{"formula": "ordered ZnSn0.5Si0.5P2", "sg": "I-4, No. 82", "case": "Zn_Sn, in the growth that favours it most", "xc": "r2SCAN with HSE06 band edges", "remark": "further charges may be stable", "ΔHf (EF = E_VBM + Eg/2) [eV]": 0.53}